Simulation summary

With r²SCAN, we obtain for BaSi$_2$O$_2$N$_2$ [#60] a field gradient Vzz (Ba) of 11.0 ×10²¹ V/m², a field gradient's asymmetry (Ba) of 0.64, a quadrupole coupling size (Ba) of 63.0 MHz, a highest NQR line (Ba) of 33.6 MHz, a field gradient Vzz (Si) of -2.00 ×10²¹ V/m² and a field gradient's asymmetry (Si) of 0.46.

Calculations on Rb$_2$MnP$_2$S$_6$ [#14] with r2SCAN+rVV10 yield a band centre from the valence band top (filled shells, S 3p) of -2.65 eV.

With r²SCAN, we obtain for Mg₂CuAgAs₂ [Pm, #6] an electrons per atom (filled shells, As 4p) of 4.5 and a band centre from the Fermi level (filled shells, As 4p) of -3.65 eV.

Calculations on La$_4$YIn$_5$ [#123] with r²SCAN yield a field gradient Vzz (Y) of 1.63 ×10²¹ V/m² and a field gradient's asymmetry (Y) of 0.00.

With r2SCAN+rVV10, we obtain for Ba2Pt [R-3m] a colour CIELAB (L*) of 68, a colour CIELAB (a*) of -10, a colour CIELAB (b*) of 23 and a colour CIELAB (C*) of 25.

Calculations on Sr4YSe5 [I4/m] with r2SCAN+rVV10 yield a states at the Fermi level per eV per atom of its element (Sr 4d) of 0.32, a states at the Fermi level per eV per atom of its element (Y 4d) of 1.01 and a states at the Fermi level per eV per atom of its element (Se 4p) of 0.037.

Calculations on Gd$_3$ONSe$_2$ [#12] with r²SCAN yield a mean Bader basin volume (Gd) of 16.8 Å³, a mean Bader basin volume (O) of 14.3 Å³, a mean Bader basin volume (N) of 17.8 Å³ and a mean Bader basin volume (Se) of 33.8 Å³.

Calculations on GdPoI [#59] with r2SCAN+rVV10 yield a field gradient Vzz (I) of -14.1 ×10²¹ V/m², a field gradient's asymmetry (I) of 0.20, a quadrupole coupling size (I) of 235 MHz and a highest NQR line (I) of 70.0 MHz.